Simulation summary

| formula | space group | case | functional | remark | principal ²⁹Si hyperfine value (smallest in size) [MHz] | principal ²⁹Si hyperfine value (middle in size) [MHz] | principal ²⁹Si hyperfine value (largest in size) [MHz] |
|---|---|---|---|---|---|---|---|
| 4H-SiC | P63mc | H–N defect pair (H_i–N_C), 4H polytype, charge +1, spin 1/2, on the quasi-cubic site of C, about Cs symmetry, nucleus: Si with 4 C at 1.87 to 1.89 Å, 2.46 Å from the atom with the most spin | HSE06 | this charge is never the stable one; the isotropic part lacks core polarization | -21.3 | -21.7 | -27.2 |
| diamond cubic Si | Fd-3m | interstitial Ti atom (Ti_i), charge +1, spin 3/2, about Td symmetry, nucleus: Si with 4 Si at 2.35 to 2.36 Å, 5.95 Å from the atom with the most spin, mean of 12 alike | HSE06 | the isotropic part lacks core polarization | -2.17 | -2.18 | -2.70 |
| β-Si3N4 | - | O–P defect pair (O_i–P_Si), charge 0, spin 1/2, about Cs symmetry, nucleus: Si with 4 N at 1.73 to 1.75 Å, 3.34 Å from the atom with the most spin, mean of 2 alike | HSE06 | the isotropic part lacks core polarization | 1.27 | 2.78 | 2.86 |